Computed values

Compound; Symmetry; System; Functional; Result; expt.
InGa2N2As; Imm2; (100) slab, 6.9 Å slab; DFT (PBEsol); calculated bandgap 0.00 eV; -
Ba2Mg3Zn; R-3m; indium substituting for magnesium (InMg), 1 out of 12; vdW-DF2; mean density of states in a window of roughly ±0.4 eV centred on EF 0.894 states/eV per atom; -
NiAs-type BaO; P63/mmc; (10-10) surface, 16.2 Å film; HISS; ionisation energy 2.75 eV; BaO (Fm-3m): ionisation energy = 5 eV (photoemission threshold)
LaTlSSe; R3m; (11-20) slab, 4.3 Å slab; rMS-RPBEl; electron affinity 2.01 eV; -